With DFT (PBEsol), we obtain for K2TeSe3 in Cc (remark: without LO-TO splitting) a top zone-centre optical mode of 218 cm-1.
With PET-OMat-S (machine-learned potential), we obtain for orthorhombic ordered In0.5Ga0.5S in Pmn21 (remark: doubtful: it relaxed to a cell whose proportions differ from the given one's by over 8%) a Voigt–Reuss–Hill shear modulus of 13.75 GPa, a Hill-averaged Young's modulus of 33.16 GPa, a Poisson's ratio (Hill) of 0.206, a v_L (polycrystal) of 3.018 km/s, a polycrystalline transverse sound velocity of 1.837 km/s and a Debye temperature from elastic wave velocities of 205.7 K.
Calculations on tetragonal Nb2As (niobium arsenide) in I4/mmm with PET-OMat-S (machine-learned potential) yield a softest optical mode frequency at q = 0 (negative if unstable) of 86.82 cm-1.
Calculations on tetragonal Ti-W-Pt compound Ti3WPt2 in P4/mmm with HISS yield a theoretical band-gap energy of 0.00 eV.
With DFT (PBEsol), we obtain for defect chalcopyrite MgGa2Se4 a static dielectric constant κ of 9.8.
Calculations on Sc2TiTe4 in Cmmm with PET-OMat-S (machine-learned potential) yield an atomic volume of 27.9 Å^3/atom.
With DFT (PBEsol), we obtain for orthorhombic La3SnN (lanthanum tin nitride) in Imm2 a v_L (polycrystal) of 3.457 km/s, a polycrystalline transverse sound velocity of 1.708 km/s and a Debye temperature from elastic wave velocities of 189.4 K.
Calculations on tetragonal Cs-K-Al-Pb compound CsKAl2Pb2 in P4mm (lattice fixed to that of CsKIn2Pb2) with DFT (r2SCAN) (remark: doubtful) yield an electronic density of states near the Fermi level (within about 0.2 eV) of 0.318 states/eV per atom.